Calculations on the (100) surface of TiAl3N4 (I4/mmm) (6.2 Å film) with r2SCAN meta-GGA yield a surface energy of 1.5 J/m2.
Calculations on inverse Heusler Fe2CoGe with PBEsol+DMFT yield a largest lasting moment of a d shell in the paramagnet of 2.488 μB and a largest instantaneous moment of a d shell of 2.706 μB.
Calculations on K substituting for Cs in CsTlIn2I4 (P2/m) (1 in 4) with r2SCAN meta-GGA yield a lattice constant a of 8.755 Å, a lattice constant b of 5.060 Å, a lattice constant c of 8.822 Å, a mean distance from the doped site to its 6 nearest neighbours of 3.527 Å and a change in volume per atom of -1.755 %.
Calculations on Ca2Ru4B2Sn3Si (I4mm) with BEEF-vdW yield a density of states within about 0.4 eV of the Fermi level of 0.354 states/eV per atom.
Calculations on Ge(O) (site 3 of 4) in TaVO5 (Pnma) (site fraction 1/20) with DD-RSH-CAM yield a calculated widest gap near the Fermi level of 2.517 eV, a calculated gap between filled and empty levels of 2.517 eV and a net spin moment of the cell of 2 μB.
With r2SCAN meta-GGA, we obtain for neutral Pt(i) in Ba2Pt6SnGe (C2/m) (30-atom simulation cell) a largest shift of a host atom of 0.475 Å.
With HSE06 hybrid DFT, we obtain for a neutral Zn vacancy (site 3 of 3) in Hf6CuZn5 (C2/m) (24-atom cell) a density of states within about 0.4 eV of the Fermi level of 0.592 states/eV per atom.
Calculations on Sb substituting for Sn in Cu7Sn (Fm-3m) (1 in 4) with PET-MAD-S 1.6 (machine-learned potential) yield a substitution energy of 0.2 eV.
With HSE06 hybrid DFT, we obtain for Cd(Au) (next to 7 Ag, 3 Au and 2 Sn) in Au5Ag5Sn2 (C2/m) (site fraction 1/15) a substitution energy of -0.1 eV.
Calculations on Ba(La) in Rb2AcLaSe4 (P2/m) (site fraction 1/4) with r2SCAN meta-GGA yield a substitution energy of 2.4 eV.
With GGA-PBEsol, we obtain for Ag(Au) in L12 AuCu3 (Pm-3m) (site fraction 1/8) a density of states within about 0.4 eV of the Fermi level of 0.297 states/eV per atom.
With vdW-DF3-opt1, we obtain for the (10-11) facet of Ta3In2Se6 (R32) (5.0-Å-thick slab) a density of states within about 0.2 eV of the Fermi level of 0.368 states/eV per atom.